Relaxed structures from a DFT study of Sc on Si's site at the Si core of the 30° Shockley partial in SiC (F-43m)

They can include metastable forms and reference structures, such as a clean host or a free molecule. Learned potentials proposed many of the starting structures, and made any amorphous part.

The defect in the dipole's cell (C288ScSi287, charge +1), relaxed in r2SCAN:
576
Lattice="16.4965 -15.1155 0.7512 15.6266 15.1155 -0.6638 0 0 12.3218" pbc="T T T"
C 9.607 7.228 -0.27
Si 20.335 5.35 -0.159
C 20.32 7.227 -0.169
Si 11.403 7.852 -0.19
Si 22.089 7.863 -0.228
C 11.421 9.751 -0.174
Si 13.271 2.824 -0.086
Si 18.609 2.83 -0.066
C 13.222 4.71 -0.138
C 18.57 4.713 -0.116
Si 15.002 5.337 -0.117
C 14.985 7.224 -0.132
Si 16.765 7.85 -0.127
C 16.771 9.736 -0.107
Si 13.22 10.366 -0.113
Si 18.548 10.362 -0.125
C 18.57 12.247 -0.076
Si 11.667 0.3 0.045
Si 16.929 0.31 0.044
C 16.849 2.195 -0.043
C 13.269 12.26 -0.049
Si 15.073 12.895 -0.028
C 9.975 -0.363 0.117
C 15.171 -0.321 0.058
C 20.435 -0.318 0.069
C 13.498 -2.836 0.168
Si 9.988 -2.252 0.229
Si 20.606 -2.206 0.195
C 22.514 -5.341 0.325
C 24.307 -2.763 0.341
Si 8.252 -4.814 0.364
Si 24.307 -4.691 0.391
C 8.273 -2.995 0.359
C 6.462 -5.391 0.451
Si 4.707 -2.234 0.544
Si 26.142 -2.195 0.634
C 4.738 -0.338 0.654
Si 3.053 0.319 0.738
C 31.695 -0.323 0.834
C 26.267 -0.273 0.88
Si 29.953 0.321 0.885
C 3.239 2.21 0.909
Si 5.061 2.82 0.973
Si 26.529 2.897 1.122
C 5.099 4.712 1.058
C 24.747 2.333 1.236
C 26.542 4.763 1.159
Si 6.904 5.316 1.192
Si 8.707 7.869 1.244
C 7.369 -0.502 1.257
C 8.786 2.145 1.319
C 10.524 4.701 1.332
Si 22.982 5.409 1.3
C 22.978 7.267 1.302
Si 10.565 2.809 1.388
Si 21.256 2.851 1.42
C 15.902 4.71 1.433
C 21.23 4.732 1.377
Si 12.312 5.333 1.384
Si 17.674 5.34 1.424
C 12.303 7.225 1.364
C 17.656 7.223 1.41
Si 14.092 7.85 1.404
Si 19.43 7.852 1.381
C 14.106 9.741 1.427
C 19.429 9.731 1.398
Si 15.893 10.367 1.443
C 23.076 -0.309 1.525
C 14.179 2.195 1.48
C 19.506 2.204 1.486
Si 15.948 2.825 1.484
C 15.935 12.258 1.5
Si 17.724 12.894 1.491
C 12.524 -0.325 1.624
C 17.825 -0.321 1.608
Si 9.001 0.269 1.572
Si 14.278 0.309 1.592
Si 19.567 0.319 1.588
C 14.404 -12.901 1.677
Si 16.192 -12.269 1.662
C 16.232 -10.381 1.725
Si 18.02 -9.755 1.74
Si 16.215 -4.722 1.742
C 16.165 -2.837 1.696
Si 12.607 -2.209 1.709
Si 17.931 -2.207 1.696
Si 24.711 0.531 1.691
Si 12.692 -9.734 1.771
C 12.688 -7.857 1.793
C 18.03 -7.865 1.765
Si 14.463 -7.231 1.763
Si 19.818 -7.242 1.803
C 14.442 -5.349 1.754
C 19.807 -5.35 1.786
Si 10.886 -4.732 1.815
Si 21.592 -4.719 1.836
C 10.854 -2.852 1.781
C 21.549 -2.827 1.777
Si 7.359 -2.303 1.839
Si 23.324 -2.17 1.801
C 23.415 -7.888 1.923
Si 9.133 -7.242 1.895
C 9.123 -5.377 1.908
C 25.217 -5.33 1.967
Si 5.575 -4.763 2.007
C 5.589 -2.893 2.034
Si 27.023 -4.73 2.105
Si 5.8 0.274 2.111
C 27.062 -2.826 2.173
Si 28.886 -2.219 2.246
C 2.196 -0.327 2.271
Si 0.455 0.316 2.316
C 29.026 -0.32 2.386
Si 27.303 0.339 2.473
C 5.99 2.153 2.503
C 27.378 2.23 2.631
Si 25.662 5.389 2.726
Si 7.818 2.743 2.782
Si 23.881 2.953 2.829
C 7.813 4.663 2.769
C 23.877 4.798 2.816
Si 9.606 5.318 2.844
C 9.607 7.228 2.811
C 13.218 4.707 2.942
Si 20.337 5.354 2.923
C 14.986 7.224 2.949
C 20.321 7.232 2.912
Si 11.403 7.852 2.89
Si 22.09 7.874 2.857
C 11.419 9.752 2.905
C 11.482 2.184 2.971
C 16.854 2.198 3.039
C 22.162 2.226 2.96
Si 13.264 2.819 2.997
Si 18.613 2.834 3.018
C 18.572 4.716 2.966
Si 15 5.336 2.964
Si 16.767 7.852 2.953
C 16.777 9.74 2.973
Si 13.217 10.369 2.967
Si 18.558 10.367 2.955
C 13.261 12.264 3.031
C 18.601 12.258 3.002
C 15.188 -0.321 3.142
C 20.486 -0.312 3.148
Si 11.583 0.302 3.138
Si 16.938 0.312 3.131
Si 22.213 0.338 3.078
Si 15.063 12.896 3.053
C 17.063 -12.903 3.191
Si 13.537 -12.259 3.238
Si 18.861 -12.274 3.207
C 13.509 -2.84 3.249
Si 15.268 -2.206 3.224
C 9.79 -0.343 3.217
C 13.567 -10.374 3.295
C 18.907 -10.383 3.281
Si 20.703 -9.764 3.339
Si 15.35 -9.746 3.275
C 15.354 -7.86 3.3
Si 11.802 -7.233 3.346
Si 17.135 -7.234 3.302
C 11.784 -5.357 3.34
C 17.118 -5.347 3.291
Si 13.55 -4.722 3.295
Si 18.899 -4.722 3.31
C 18.851 -2.833 3.26
Si 9.943 -2.219 3.314
Si 20.624 -2.2 3.28
C 10.031 -7.866 3.406
C 20.721 -7.866 3.357
Si 22.516 -7.243 3.435
C 22.521 -5.33 3.404
C 24.33 -2.747 3.42
C 6.453 -5.371 3.535
Si 8.216 -4.733 3.452
Si 24.316 -4.684 3.472
C 8.179 -2.817 3.451
Si 4.769 -2.242 3.62
Si 26.181 -2.192 3.718
C 4.951 -0.35 3.711
Si 3.153 0.303 3.8
C 31.661 -0.322 3.913
C 26.436 -0.315 4.02
Si 29.921 0.322 3.963
Si 24.788 0.527 4.016
C 3.263 2.198 3.982
Si 5.076 2.81 4.045
C 5.105 4.709 4.131
Si 26.547 2.913 4.213
C 26.553 4.774 4.244
C 24.787 2.348 4.35
Si 6.907 5.316 4.268
Si 8.707 7.869 4.324
C 8.751 2.126 4.418
C 10.517 4.692 4.414
Si 22.992 5.391 4.379
C 12.301 7.223 4.444
C 22.983 7.254 4.377
Si 10.551 2.795 4.475
Si 21.264 2.854 4.503
C 15.901 4.711 4.513
C 21.234 4.731 4.456
Si 12.309 5.329 4.465
Si 17.673 5.341 4.504
C 17.655 7.223 4.49
Si 14.09 7.849 4.484
Si 19.428 7.851 4.463
C 14.105 9.741 4.505
C 19.426 9.729 4.482
Si 15.893 10.368 4.521
C 23.211 -0.271 4.649
C 14.18 2.195 4.558
C 19.516 2.206 4.565
Si 15.948 2.827 4.563
C 15.936 12.26 4.574
Si 17.726 12.896 4.562
Si 16.188 -12.267 4.742
C 12.53 -0.328 4.672
C 17.847 -0.317 4.691
Si 14.279 0.31 4.654
Si 19.599 0.323 4.672
C 14.4 -12.9 4.758
C 16.231 -10.378 4.806
Si 18.019 -9.75 4.82
C 18.032 -7.86 4.846
Si 14.467 -7.227 4.846
C 14.446 -5.345 4.837
Si 16.219 -4.718 4.824
C 10.854 -2.858 4.836
C 16.173 -2.832 4.779
Si 12.607 -2.212 4.777
Si 17.941 -2.203 4.779
Si 8.929 0.261 4.824
Si 12.698 -9.728 4.854
C 12.692 -7.852 4.876
Si 19.821 -7.236 4.884
C 19.815 -5.341 4.867
Si 10.887 -4.736 4.882
Si 21.603 -4.709 4.917
C 21.576 -2.81 4.856
Si 23.364 -2.154 4.891
C 23.416 -7.887 5.001
Si 9.135 -7.248 4.956
C 9.124 -5.383 4.953
C 25.218 -5.33 5.048
Si 5.571 -4.766 5.1
C 5.576 -2.9 5.148
Si 7.336 -2.296 5.101
Si 27.026 -4.736 5.19
C 27.067 -2.839 5.262
Si 28.888 -2.215 5.336
C 2.207 -0.323 5.312
Si 0.459 0.317 5.37
Si 5.723 0.291 5.364
C 29.032 -0.318 5.493
Si 27.304 0.344 5.556
C 5.958 2.178 5.601
C 7.342 -0.49 5.681
C 27.393 2.232 5.715
Si 25.662 5.395 5.808
Si 7.798 2.758 5.872
Si 23.896 2.918 5.904
C 7.808 4.672 5.85
C 23.887 4.776 5.9
Si 9.604 5.32 5.925
C 9.607 7.229 5.891
Si 22.089 7.862 5.934
C 11.498 2.186 6.049
C 22.17 2.235 6.043
C 13.221 4.711 6.022
C 18.57 4.715 6.044
Si 15 5.338 6.044
Si 20.335 5.351 6.003
C 14.984 7.225 6.029
C 20.319 7.227 5.991
Si 11.403 7.851 5.972
Si 16.764 7.851 6.034
C 11.422 9.747 5.988
Si 13.219 10.369 6.048
Si 18.547 10.363 6.036
C 16.852 2.198 6.116
Si 13.269 2.825 6.075
Si 18.612 2.833 6.096
C 16.77 9.737 6.054
C 18.569 12.247 6.085
C 13.269 12.262 6.112
Si 15.072 12.898 6.133
C 15.174 -0.318 6.219
C 20.535 -0.304 6.227
Si 11.666 0.3 6.206
Si 16.934 0.313 6.207
Si 22.273 0.366 6.156
C 17.067 -12.903 6.265
Si 13.544 -12.257 6.323
Si 18.865 -12.275 6.281
C 13.5 -2.835 6.329
C 18.865 -2.827 6.34
Si 15.264 -2.203 6.303
C 9.974 -0.363 6.278
C 13.572 -10.372 6.377
C 18.909 -10.383 6.355
Si 20.706 -9.768 6.415
Si 15.353 -9.744 6.357
C 15.357 -7.858 6.381
C 20.722 -7.868 6.436
Si 11.799 -7.227 6.428
Si 17.139 -7.231 6.383
C 11.776 -5.35 6.421
C 17.124 -5.343 6.371
Si 13.546 -4.718 6.375
Si 18.905 -4.717 6.391
Si 9.987 -2.252 6.39
Si 20.642 -2.193 6.361
C 10.023 -7.852 6.488
Si 22.516 -7.245 6.515
C 22.52 -5.333 6.486
Si 8.251 -4.815 6.525
C 8.272 -2.995 6.52
C 24.324 -2.76 6.508
C 6.461 -5.391 6.612
Si 24.313 -4.69 6.555
Si 4.707 -2.233 6.705
Si 26.159 -2.204 6.789
C 4.738 -0.337 6.815
Si 3.053 0.319 6.897
C 26.33 -0.302 7.04
C 31.696 -0.321 6.99
Si 29.95 0.324 7.035
C 3.239 2.211 7.069
Si 5.061 2.82 7.133
C 5.099 4.713 7.219
Si 26.557 2.906 7.287
C 26.549 4.767 7.322
C 7.369 -0.502 7.418
C 24.784 2.311 7.439
Si 6.904 5.316 7.353
Si 8.707 7.868 7.406
Si 24.79 0.517 7.482
C 8.785 2.145 7.48
Si 10.564 2.809 7.549
C 10.524 4.702 7.492
C 21.232 4.732 7.533
Si 12.312 5.333 7.545
Si 22.989 5.393 7.453
C 12.302 7.226 7.526
C 22.981 7.257 7.455
Si 19.429 7.852 7.541
C 14.178 2.196 7.64
C 19.512 2.206 7.639
Si 15.947 2.826 7.643
Si 21.261 2.854 7.587
C 15.901 4.711 7.593
Si 17.673 5.341 7.584
C 17.655 7.224 7.57
Si 14.091 7.85 7.566
C 14.105 9.741 7.587
C 19.429 9.732 7.558
Si 15.892 10.368 7.604
Si 9.001 0.269 7.733
Si 19.601 0.322 7.743
C 15.935 12.259 7.661
Si 17.724 12.894 7.651
C 14.41 -12.897 7.839
Si 16.195 -12.268 7.823
C 12.523 -0.325 7.784
C 17.847 -0.317 7.757
C 23.204 -0.281 7.772
Si 14.277 0.31 7.75
C 16.235 -10.379 7.886
Si 18.022 -9.752 7.901
Si 12.697 -9.73 7.934
C 18.033 -7.861 7.926
Si 14.466 -7.228 7.925
C 14.445 -5.346 7.914
C 19.814 -5.342 7.948
Si 16.219 -4.718 7.902
C 10.853 -2.853 7.942
C 16.173 -2.833 7.854
C 21.575 -2.811 7.942
Si 12.607 -2.209 7.869
Si 17.941 -2.202 7.855
C 12.691 -7.854 7.954
Si 19.822 -7.237 7.964
Si 10.886 -4.733 7.976
Si 21.602 -4.711 8
Si 7.359 -2.303 8
Si 23.365 -2.174 7.991
C 23.414 -7.888 8.083
Si 9.134 -7.245 8.055
C 9.123 -5.379 8.068
C 25.217 -5.333 8.131
Si 5.574 -4.762 8.167
C 5.589 -2.892 8.195
Si 27.023 -4.731 8.267
C 27.061 -2.835 8.33
Si 5.8 0.274 8.272
Si 28.882 -2.213 8.406
C 2.197 -0.327 8.43
C 29.035 -0.313 8.536
Si 0.455 0.316 8.473
Si 27.305 0.352 8.648
C 5.99 2.153 8.664
C 27.392 2.241 8.795
Si 7.817 2.743 8.943
C 7.813 4.663 8.929
Si 25.658 5.386 8.89
Si 23.874 2.924 9.02
C 23.875 4.787 8.964
Si 9.606 5.318 9.005
C 9.607 7.227 8.972
Si 22.091 7.872 9.011
C 11.482 2.184 9.132
C 22.149 2.229 9.121
C 13.218 4.707 9.103
C 18.571 4.716 9.124
Si 15 5.336 9.125
Si 20.336 5.354 9.081
C 14.986 7.224 9.11
C 20.321 7.232 9.071
Si 11.402 7.853 9.052
Si 16.767 7.852 9.114
C 16.776 9.74 9.134
C 11.418 9.753 9.069
Si 13.216 10.369 9.127
Si 18.558 10.367 9.116
C 16.852 2.197 9.194
Si 13.264 2.819 9.158
Si 18.611 2.833 9.173
C 13.259 12.264 9.19
C 18.601 12.258 9.163
Si 15.062 12.895 9.213
C 15.188 -0.321 9.295
C 20.497 -0.304 9.292
Si 11.583 0.302 9.298
Si 16.939 0.312 9.28
Si 22.251 0.351 9.29
C 17.065 -12.904 9.352
Si 13.542 -12.254 9.401
Si 18.861 -12.275 9.368
C 18.906 -10.384 9.442
Si 15.352 -9.744 9.437
C 13.509 -2.84 9.408
C 18.852 -2.832 9.418
Si 15.268 -2.206 9.382
Si 20.625 -2.193 9.441
C 9.79 -0.343 9.378
C 13.572 -10.37 9.457
Si 20.703 -9.765 9.499
C 15.355 -7.859 9.46
C 20.72 -7.869 9.518
Si 11.801 -7.233 9.508
Si 17.136 -7.234 9.463
C 11.784 -5.357 9.5
C 17.119 -5.346 9.451
Si 13.55 -4.722 9.455
Si 18.899 -4.721 9.471
Si 9.943 -2.219 9.475
C 10.03 -7.867 9.567
Si 22.514 -7.246 9.596
C 22.517 -5.337 9.568
Si 8.216 -4.734 9.611
Si 24.312 -4.688 9.638
C 8.179 -2.818 9.611
C 24.32 -2.762 9.593
C 6.454 -5.372 9.692
Si 4.769 -2.243 9.781
Si 26.172 -2.169 9.867
C 4.95 -0.35 9.872
Si 3.153 0.303 9.961
C 26.442 -0.319 10.104
C 31.666 -0.324 10.072
Si 29.93 0.321 10.109
C 3.263 2.197 10.143
Si 5.076 2.809 10.206
C 5.104 4.707 10.292
Si 26.511 2.908 10.364
C 26.556 4.779 10.406
Si 6.906 5.315 10.429
C 24.749 2.426 10.512
Si 22.987 5.397 10.527
C 22.98 7.259 10.532
Si 8.706 7.868 10.486
C 8.751 2.126 10.579
Si 10.551 2.795 10.636
C 10.517 4.692 10.575
C 21.23 4.732 10.614
Si 12.309 5.329 10.626
C 12.301 7.223 10.606
Si 14.09 7.849 10.645
Si 19.429 7.85 10.623
C 19.427 9.729 10.642
C 14.181 2.194 10.718
C 19.502 2.204 10.721
Si 15.949 2.825 10.722
Si 21.251 2.852 10.66
C 15.902 4.71 10.673
Si 17.674 5.339 10.664
C 17.656 7.222 10.651
C 14.104 9.741 10.666
Si 15.893 10.367 10.682
C 15.936 12.259 10.735
Si 17.726 12.895 10.723
C 12.531 -0.328 10.832
C 17.829 -0.321 10.839
C 23.007 -0.35 10.829
Si 14.281 0.308 10.812
Si 19.576 0.317 10.815
C 14.402 -12.902 10.92
Si 16.189 -12.268 10.904
C 16.167 -2.836 10.937
Si 12.607 -2.212 10.936
Si 17.932 -2.206 10.935
C 16.23 -10.381 10.967
Si 18.017 -9.753 10.981
Si 12.696 -9.727 11.014
C 12.693 -7.85 11.037
C 18.027 -7.866 11.007
Si 14.466 -7.228 11.006
Si 19.815 -7.244 11.045
C 19.801 -5.357 11.028
C 14.444 -5.346 10.997
Si 10.887 -4.736 11.042
Si 16.216 -4.72 10.984
C 10.854 -2.858 10.997
C 21.537 -2.849 11.022
Si 23.306 -2.17 11.044
Si 8.93 0.261 10.985
Si 9.134 -7.246 11.115
C 9.124 -5.382 11.113
Si 21.585 -4.729 11.079
C 23.415 -7.889 11.163
C 25.216 -5.334 11.211
Si 5.572 -4.767 11.26
C 5.577 -2.901 11.308
Si 7.337 -2.296 11.261
Sc 24.855 0.474 11.272
Si 27.019 -4.728 11.351
C 27.055 -2.829 11.425
Si 28.883 -2.228 11.493
C 2.206 -0.324 11.475
Si 0.458 0.316 11.531
Si 5.723 0.29 11.525
C 29.059 -0.333 11.654
Si 27.367 0.335 11.697
C 7.342 -0.49 11.842
C 5.958 2.177 11.763
C 27.381 2.223 11.871
Si 7.798 2.758 12.034
C 7.808 4.671 12.012
Si 25.656 5.399 11.965
Si 23.854 2.977 12.054
C 23.866 4.82 12.068
Si 9.604 5.32 12.087
C 11.499 2.185 12.21
C 22.14 2.224 12.198
Si 22.155 0.32 12.311
C 17.066 -12.905 12.427
Si 18.865 -12.276 12.443
Si 13.538 -12.258 12.479
C 13.568 -10.375 12.538
C 18.907 -10.386 12.517
Si 15.349 -9.748 12.518
C 15.353 -7.863 12.541
Si 17.133 -7.237 12.544
C 17.115 -5.351 12.533
Si 13.545 -4.719 12.536
C 18.839 -2.841 12.5
Si 15.261 -2.206 12.464
Si 20.704 -9.77 12.576
C 20.719 -7.873 12.597
C 10.022 -7.848 12.649
Si 11.797 -7.227 12.588
C 11.775 -5.349 12.582
Si 18.893 -4.727 12.551
Si 22.514 -7.249 12.676
